[DFT-PBEsol] TiNiGe in Pnma, (010) surface, 3.8 Å film (remark: doubtful: it includes the strain energy of another functional's geometry): surface energy = 2.3 J/m²
[DFT-PBE] ordered Sn0.5Ge0.25Si0.25(11-20) slab in P3m1, trigonal, 6.4 Å film, hydrogen-capped: surface energy relative to the bulk and H2 molecules = 0.164 J/m²
[PET-MAD-S 1.6 (machine-learned potential)] EuGe2-type BaSi2, substitutional Sr impurity at the Ba site, 1 in 9: substitution energy = 0.2 eV
[DFT-PBE] HfTiIr2Si4 in Pm, Pt substituting for Ir (site 1 of 2), 1 in 8 (remark: doubtful: it includes the strain energy of another functional's geometry): substitution energy = -0.2 eV
[PET-OMAD-S (machine-learned potential)] PtSe3TeTi in Cm, monoclinic (remark: doubtful: it includes the strain energy of another functional's geometry): energy of formation = -0.7 eV per atom
[r2SCAN+rVV10] Al3In3Se4Te2, 2D form: calculated band gap = 1.9 eV
[DFT-r2SCAN] S2V in P-3m1, trigonal: density of states within about 0.2 eV of the Fermi level = 0.677 states/eV per atom, mean Fermi velocity = 3.412 10⁵ m/s
[DFT-r2SCAN] ordered Ga0.5Sc0.5N in P-4m2, tetragonal, neutral interstitial H atom, 32-atom cell, from the pure elements: defect formation energy = 1.7 eV
[DFT-r2SCAN] BiLi2NbO6(11-20) slab in R-3, rhombohedral, 10.4 Å film: electron affinity = 6.0 eV
[PBEsol+D3(BJ)] InGaSe2, sheet: energy of formation = -0.2 eV per atom
[DFT-PBEsol] O10Ta3V in Amm2, orthorhombic, substitutional Hf impurity at the Ta site (site 3 of 3), 1 in 9: substitution energy = 0.6 eV
[DFT-PBE] Mg4Na4PSb3 in Cm, monoclinic, neutral Sb on the P site, 48-atom cell, from the pure elements (remark: doubtful: it includes the strain energy of another functional's geometry): defect formation energy = 0.1 eV
[DFT-PBEsol] Ge2PdPt(010) slab in Pmn21, orthorhombic, 11.6 Å film (remark: doubtful: it includes the strain energy of another functional's geometry): surface energy = 1.6 J/m²
[DFT-PBEsol] MgCd3S2Se2 in Cm: mean electron mass = 0.12 electron masses
[DFT-PBEsol] Sc2GaAlN4 in P3m1, neutral N vacancy (next to 1 Al and 3 Sc), 32-atom cell: net spin moment of the cell = 0.997 μB, largest spin moment on one atom = 0.124 μB
[vdW-DF-cx] HfN3Ti2 in I4/mmm, tetragonal, substitutional Zr impurity at the Ti site, 25% Zr: density of states within about 0.4 eV of the Fermi level = 0.374 states/eV per atom